First-principles data

With r²SCAN+rVV10, we obtain for the reaction Ge-Se + H2S → Ge-SH + H-Se of one molecule with one Ge-Se bond in GeSe₂ in the amorphous state (at the TS of a reactive Ge–Se bond of 2.38 Å, one chosen for a low product, attacked Ge bound to 4 Se, leaving Se bound to 2 Ge, angle 81° to the bond) (remark: a learned potential made the glass) a Bader charge of the attacked Ge of 1.02 e, a Bader charge of the leaving Se of -0.63 e, a Bader charge of the molecule's S of -0.13 e and a Bader charge of the transferred H of 0.15 e.